{"compound": "ordered Al0.5Ga0.5N", "space_group": "#156", "system": "(11-20) in-plane biaxial strain of -2%", "method": "r2SCAN", "a [Å]": 3.107, "unit-cell edge length c [Å]": 4.991, "mass per unit volume [g/cm^3]": 4.881, "⟨d_NN⟩ [Å]": 1.885, "shortest Ga–X distance (X in the first shell) [Å]": 1.913, "longest Ga–neighbour distance in the first coordination sphere [Å]": 1.938}